First-principles data

When Mn on the Ga site (Mn_Ga) in monoclinic gallia (charge -1, spin 5/2, on the Ga site with 6 O at a mean 2.00 Å, about Cs symmetry, nucleus: Mn with 6 O at 2.06 to 2.25 Å, part of the defect and with the most spin) is calculated with DD-PBE0 on HSE06 geometries (remark: not checked against measurements), the manganese-55 quadrupolar coupling constant is 25.4 MHz.
When an adsorbed Ni atom on free-standing monolayer 2H-WS₂ under 2% biaxial compressive strain is calculated with rev-vdW-DF2 (remark: such values missed their lab check), the (+/0) donor level above the valence band is -0.28 eV, the (+/0) donor level below the conduction band is 2.15 eV, the (+1/0) charge transition level relative to the vacuum level is -6.12 eV, the (0/-) acceptor level above the valence band is 2.16 eV, the (0/-) acceptor level below the conduction band is -0.28 eV and the (0/-1) charge transition level relative to the vacuum level is -3.69 eV.
We ran DFT-PBEsol on diffusion of the interstitial O along the coincidence interface of tetragonal WSi2(110) with Ta-terminated WC-type TaN(0001) (periodic interface cell with 4:9 surface cells, 0.2° between the lattices, TaN strain 3.1% × 2.3%) (remark: the same calculation in r2SCAN missed its lab check; an idealized interface) and found that its defect segregation energy with respect to bulk WSi₂ (negative = bound) is -4.07 eV.
We ran binary-encounter-Bethe (BEB) theory on G0W0 levels//ωB97X-D3(BJ) on gaseous Al2Me6 (name: trimethylaluminium dimer) (remark: not checked against measurements) and found that its electron energy at the ionization cross section maximum is 67 eV.
We ran r2SCAN+rVV10 with HSE06 band edges on Rh on the Al site (Rh_Al) in cubic indium aluminum arsenide (In₃AlAs₄) (No. 215) (alloy with ordered site occupancies) (remark: a charge may not be stable) and found that its highest stable defect charge state is 2 e.
We ran r2SCAN+rVV10 on the Pt(111)/Pca2_1-Hf₀.₅Zr₀.₅O₂(111)/Pt(111) junction in short circuit (6 cation planes thick, ordered alloy, fcc Pt strained to fit the film, abrupt single-domain model, polarization counted from cubic fluorite, with 1/2 H added for each outermost cation at its top interface, polarized away from the top interface, at the interface that the polarization points toward) (remark: not checked against measurements) and found that its density of atomic contacts across the interface between film-side Zr and electrode-side Pt is 15.5 per nm², its minimum d(Zr–Pt) across the interface (film Zr, electrode Pt) is 2.86 Å and its average Zr–Pt contact length (Zr in the film, Pt in the electrode) is 3.31 Å.
We ran r2SCAN+rVV10//rev-vdW-DF2 on SiF₂I₂* dissociation to SiFI₂* and F* on NiSi(010) with mixed Ni/Si termination (indexed with b < a < c) (remark: the same calculation in rev-vdW-DF2 missed its lab check; the path may rise further; only an estimate, as no saddle converged) and found that its activation energy from the adsorbed reactant is 0.13 eV and its saddle-point energy with respect to the gaseous reactant is -0.54 eV.
When the reaction N-SiH2(NHtBu)* + N → N-SiH(NHtBu)* + NH (hydrogen abstraction by a radical; following N-H* + SiH2(NHtBu)2 → N-SiH2(NHtBu)* + tBuNH2; the grafted Si is bonded to one NH of the surface) on β-Si₃N₄(0001) functionalized with 6.0 NH₂ and 6.0 NH per square nanometer (computational cell spanning 1.50 nm^2) is calculated with r2SCAN+rVV10, the TS bond length of the new N-H bond is 1.29 Å, the TS bond length of the scissile Si-H bond is 1.79 Å and the lower limit on νi of the TS imaginary mode is 1266 cm⁻¹.
We ran DFT-PBEsol on random substitution of titanium by palladium in orthorhombic titanium disilicide (No. 70) (Ti-site fraction 9%, overall site fraction 2.9/100) and found that its DOS at EF is 0.35 states/(eV atom).
When gaseous HNMe2 (name: dimethylamine) is calculated with G0W0@ωB97X-D3(BJ)//ωB97X-D3(BJ) (remark: not checked against measurements), the electron binding energy of occupied level 8, numbered downward from the highest with degenerate levels taken together is 21.0 eV, the electron binding energy of occupied level 9, numbered downward from the highest with degenerate levels taken together is 23.0 eV and the electron binding energy of occupied level 10, numbered downward from the highest with degenerate levels taken together is 28.2 eV.
When the reaction Rh(EtCp)(cod)* → Rh(cyclo[CH2CH2CHCHCH2CHCHCH])(EtCp)* + H* on Rh(211) precovered with 7.9 O per nm² (1.78 nm² cell, cod: 1,5-cyclooctadiene) is calculated with harmonic transition-state theory on r2SCAN+rVV10//rev-vdW-DF2 (remark: the same calculation in rev-vdW-DF2 missed its lab check on clean surfaces' barriers; the layer rearranges into a higher form than its reference, and a lower one may exist; the slab's lower magnetic state isn't used; may be too fast, as any rise to the separated fragments isn't counted), the base-10 logarithm of the forward reaction rate constant in s⁻¹ at 200 °C is 5.2, the base-10 logarithm of the forward reaction rate constant in s⁻¹ at 300 °C is 6.3, the base-10 logarithm of the forward reaction rate constant in s⁻¹ at 400 °C is 7.2 and the log10 of the reactive uptake coefficient at 300 °C, excluding site blocking by the layer is 0.0.
We ran LAK with a full core hole on r2SCAN geometries on an O atom (neighbours Ga at 1.81 Å (which has 4 O), Ga at 2.00 Å (5 O), In at 2.19 Å (6 O)) in amorphous In-Ga oxide (In:Ga = 2:1) (defect-free, quenched sample 1, 1 eV broadening, energy scale calibrated to ZnO's measured peak) (remark: not checked against measurements; a learned potential made the glass) and found that its cross section at the 1st of 2 maxima in the O K-edge NEXAFS spectrum is 1.16 Mb and its oxygen K-edge photoabsorption cross section at peak 2 of 2 is 0.65 Mb.
When Zr on the Al site (Zr_Al) in tetragonal Ru-Al compound Ru₂Al₃ (No. 139) (lowest-energy inequivalent site, rich limits bounded by the elemental phases or spontaneous vacancy formation, competing compounds not considered) is calculated with DFT (r2SCAN) (remark: not checked against measurements), the dissolution energy of Zr from bulk Zr (Ru-rich) is -1.33 eV and the dissolution energy of Zr from bulk Zr (Al-rich) is -0.05 eV.
We ran r2SCAN+rVV10 on beryllium-doped wurtzite ZnO (25% of cation sites) ((0001) thin film, in-plane biaxial strain +2%, one Zn₃₆Be₁₂O₄₈ quasirandom supercell, homogeneous ferroelectric switching along the path through the planar h-BN-like configuration) (remark: this method missed its lab check; real films switch at far lower fields) and found that its Ec (intrinsic, max. path slope, forward) is 25.1 MV/cm and its intrinsic switching field from the maximum slope of the energy path, backward is 26.6 MV/cm.
When a Ga atom (bonded to 4 O at 1.81 to 1.95 Å) in amorphous Ga-Zn oxide (Ga:Zn = 2:1) (defect-free, quenched sample 6) is calculated with DFT (r2SCAN) (remark: such values missed their lab check; a learned potential made the glass), the ⁷¹Ga C_Q is 22.9 MHz and the EFG asymmetry parameter η is 0.45.
When the initial complex of RuF₅ with TiCl₄ on the gas-phase ligand-exchange pathway to RuClF₄ + TiCl₃F (spin-3/2 state) is calculated with PW6B95-D3(BJ)//ωB97X-D3(BJ) (remark: not checked against measurements), the enthalpy minus the summed enthalpies of the isolated reactants, all at 298 K is -13.2 kJ/mol.